DFT results

1. monoclinic CdS3Zn2 [Cc, No. 9]: r²SCAN κL along the highest-κ direction at 300 K (r2SCAN, BTE) 11.23 W m⁻¹ K⁻¹
2. zinc-blende AsGa: r²SCAN κL along the highest-κ direction at 300 K (r2SCAN, BTE) 44.31 W m⁻¹ K⁻¹, r2SCAN isotope effect P = (κ_pure − κ_nat)/κ_nat on the lattice thermal conductivity at 300 K 2.3 %
3. CdGeP2 chalcopyrite: r²SCAN+rVV10 κL along the highest-κ direction at 300 K (r2SCAN, BTE) 14.25 W m⁻¹ K⁻¹
4. KAlSb4 [Pnma]: r²SCAN+rVV10 κL along the highest-κ direction at 300 K (r2SCAN, BTE) 3.30 W m⁻¹ K⁻¹
5. MgO [F-43m]: r²SCAN+rVV10 κL along the highest-κ direction at 300 K (r2SCAN, BTE) 128.82 W m⁻¹ K⁻¹
6. hexagonal N2WZn [P63/mmc, No. 194]: r²SCAN κL along the highest-κ direction at 300 K (r2SCAN, BTE) 22.28 W m⁻¹ K⁻¹, r2SCAN isotope effect P = (κ_pure − κ_nat)/κ_nat on the lattice thermal conductivity at 300 K 6.3 %
7. Ag2ZnSnS4 [I-42m], temperature: 300: r²SCAN κL along the highest-κ direction at 300 K (r2SCAN, BTE) 1.60 W m⁻¹ K⁻¹, isotopically pure average lattice thermal conductivity at 300 K (r2SCAN, BTE) 1.34 W m⁻¹ K⁻¹, τ_4ph⁻¹/τ_tot⁻¹ for heat-carrying modes (r2SCAN-BTE, T = 300 K) 31.2 %, mean free path above which phonons carry half of the heat at 300 K (Boltzmann transport, r²SCAN) 7.3 nm, κ_lat along the a axis at 300 K from the phonon Boltzmann equation in r2SCAN 1.60 W m⁻¹ K⁻¹, b-axis lattice thermal conductivity at 300 K from the Boltzmann transport equation with r2SCAN 1.60 W m⁻¹ K⁻¹
8. Cd2SnSiP4 [I-4]: r²SCAN κL along the highest-κ direction at 300 K (r2SCAN, BTE) 12.66 W m⁻¹ K⁻¹